When LuCaTeSe in R3m is calculated with TPSS (remark: doubtful: it includes the strain energy of another functional's geometry), the energy of formation is -1.71 eV per atom.
When Ge4SF6 in R3 is calculated with HSE06+D3(BJ) (remark: doubtful), the hole mass (harmonic mean over directions) is 1.351 m_e.
When BeMg6Se3Te4 in R3m is calculated with r2SCAN-L, the hole mass (harmonic mean over directions) is 0.615 m_e.
When HfZr2SiC4 in P3m1 is calculated with DFT (LDA) (remark: doubtful: it includes the strain energy of another functional's geometry), the energy of formation is -0.08 eV per atom.
We ran DFT-r2SCAN on SnGe2N4 in Imma and found that its volume is 11.0 Å³ per atom.
When SnCuIr2 in Fm-3m is calculated with PET-OMat-S (machine-learned potential), the volume is 15.2 Å³ per atom.
We ran DFT-r2SCAN on SnGeSiN4 in Imma and found that its lattice constant a is 5.894 Å, its lattice constant b is 5.922 Å, its lattice constant c is 8.330 Å, its density is 6.292 g/cm³ and its mean distance to the nearest neighbour is 1.883 Å.
We ran DFT-r2SCAN on Zn3Mg2O5 in I4/mmm (under biaxial strain of +3% in the (001) plane) (remark: doubtful: two programs disagree under PBEsol) and found that its mean lattice thermal conductivity at 300 K is 8.554 W/(m K), its lattice thermal conductivity across the c axis at 300 K is 8.640 W/(m K) and its mean lattice thermal conductivity at 300 K with a single isotope of each element is 8.620 W/(m K).
When AlIr2Nb in Fm-3m is calculated with DFT-HSE06, the energy of formation is -0.63 eV per atom.
We ran QSGW on Zr2SiGeO8 in I-4m2 (under biaxial strain of +2% in the (110) plane) and found that its calculated band gap is 7.89 eV.
We ran MACE-MPA-0 (machine-learned potential) on Pt9TiHf2 in P-3m1 and found that its bulk modulus is 250 GPa.
When L12 Ni3Au is calculated with EAM (force field), the bulk modulus is 146 GPa.
When Ba2BiI in R-3m is calculated with PET-OMAD-S (machine-learned potential), the volume is 45.0 Å³ per atom.
When Sn2CaS3 in P-3m1 is calculated with PET-MAD-S 1.6 (machine-learned potential), the bulk modulus is 59 GPa.
We ran DFT-PBEsol on AuK5Br4 in C2/m and found that its lowest optical phonon at the zone centre (negative if imaginary) is 34.05 cm⁻¹, its mean electronic relative permittivity is 2.868 and its long-wavelength refractive index (mean over directions) is 1.693.
We ran r2SCAN+rVV10 on LaTiNO2 in I212121 and found that its energy of formation is -3.07 eV per atom.